Computed values

RPBE//r2SCAN+rVV10 run on α-cristobalite SiO2(101) surface with 4.9 single silanols/nm², etch step (*O)3SiF + HCl(g) + NH3(g) → (*O)2SiClF + *OH + NH3(g) (HCl breaking the Si-O back bond, with NH3 as the proton's relay), 1.63 nm² cell (remark: not checked against measurements) finished: E(separated products) − E(separated reactants) = 1.09 eV, energy of reaction for the most favourable site examined, with reactants and products at infinite separation = 0.49 eV
LC-ωPBE-D3(BJ)/SMD//B3LYP-D4 run on Ge-Ge oxidation in Ge(GeH3)(SiH3)(OH)-GeH3 (SiGe model cluster) by H2O2(aq), 3 further explicit waters, etchant at 1 mol/L, an alternative to the lowest path found, multistep oxidation (remark: this method missed its lab check; ωB97M-V's barriers for Ge and SiGe are far above those from measured etch rates) finished: ΔG‡(25 °C, largest rise from reactants or any earlier minimum) = 172.0 kJ/mol
r2SCAN+rVV10//rev-vdW-DF2 run on Rh(acac)(CO)2(a) → Rh(acac)(CO)(a) + CO(a) over Rh(211) carrying a preadsorbed H layer of 11.2 per nm², 1.78 nm² cell, acac: acetylacetonate (remark: the same calculation in rev-vdW-DF2 missed its lab check on clean surfaces' barriers; the slab's lower magnetic state isn't used) finished: reaction barrier measured from the adsorbed reactant = 0.11 eV, TS energy vs. gas-phase reactant = -3.64 eV, difference in gas-referenced transition-state energy between the covered and clean surfaces (covered − clean) = 1.00 eV
RPBE//r2SCAN+rVV10 run on (2×1) Si(100) with H on every dimer atom, one each, etch step (*Si)2(*SiH)SiH + H2O(g) + H2O(g) → (*Si)2SiH(OH) + *SiH2 + H2O(g) (H2O breaking the Si-Si dimer bond, with a second H2O as the proton's relay), 1.18 nm² cell (remark: r2SCAN+rVV10 missed its lab check on barriers) finished: Ea from the adsorbed state = 1.27 eV, Ea,overall (largest rise from any state to a later one, incl. desorption) = 1.41 eV
harmonic transition-state theory on RPBE//rev-vdW-DF2 run on SiBrI2* → SiBrI* + I* on the Mo/Si-terminated (110) surface of tetragonal MoSi2 (remark: further bonds break past the saddle) finished: log10 k_fwd (s⁻¹) at 200 °C = 11.1, log10 k_fwd (s⁻¹) at 300 °C = 11.3, log10 k_fwd (s⁻¹) at 400 °C = 11.5, log10 of the reverse rate constant in s⁻¹ at 300 °C, per site at unit coverages = 10.3
r2SCAN+rVV10 run on polar o-ZrO2 co-doped on the cation sublattice with Ba (6.25%) and Ta (12.5%), stress-free, one quasi-random Zr26Ta4Ba2O64 cell finished: O effective coordination number = 3.2, mean interatomic distance from O to its bonded neighbors = 2.130 Å
r²SCAN run on (Mg, W) co-doped monoclinic HfO2 (P21/c) with 6.25% Mg and 6.25% W on the cation sites, stress-free, one quasi-random Hf28Mg2W2O64 cell (remark: not checked against measurements) finished: energy relative to the polar orthorhombic Pca2_1 phase = -55.0 meV per formula unit
r2SCAN+rVV10 run on individual Mn atom on the (111) surface of Pd (remark: this method missed its lab check on barriers; the slab's magnetism may be an artefact) finished: ΔE_hop, easy direction = 0.117 eV
LC-ωPBE-D3(BJ)/SMD//B3LYP-D4 run on Si–N scission in SiCN by F⁻(aq) with NH4⁺(aq) (cluster model: Si(CH3)3-NHSiH3), 3 further explicit waters, etchant at 1 mol/L, its parts already together, associative path (remark: this method missed its lab check; ωB97M-V's Si-N barriers are far below those from measured etch rates) finished: ΔG‡(25 °C, largest rise from reactants or any earlier minimum) = 72.5 kJ/mol, log10 k (Eyring, per bond, k in s⁻¹, 25 °C, 1 M preassociated etchant) = 0.1
PW6B95-D3(BJ)//ωB97X-D3(BJ) run on gas-phase silylation Ni(Me-amd)2 + Si2H6 → Ni(Me-amd)(SiH3) + SiH3N(C(CH3)(NCH3))(CH3), Me-amd: N,N'-dimethylacetamidinate (remark: not checked against measurements; spin-contaminated; a far lower saddle may exist) finished: enthalpy of the singlet transition state for step 2 of 2 relative to the separated reactants at 298 K = 24.5 kJ/mol
HSE06 at r2SCAN's lattice run on wurtzite zinc monoxide [P63mc, No. 186], Na-on-Zn substitution next to an In-on-Zn substitution, charge 0, Cs symmetry finished: mean Na–O distance (defect Na to 4 O neighbours) = 2.172 Å
r2SCAN+rVV10 run on clean β-Si3N4(0001) slab, C atom (bonded to H and 2 C, and to N of the surface) of intact adsorbed Ru(EtCp)2, coverage 0.67 per nm² (remark: the surface is metastable, as it has a lower form; partly dissociated, with a bond stretched by over 18%) finished: interatomic distance between bonded C and H atoms = 1.10 Å, bonded C–C distance = 1.56 Å, distance from adsorbate C to the bonded surface N atom = 1.47 Å, height z (z = 0 at the top heavy atom of the adsorbate-free surface) = 1.1 Å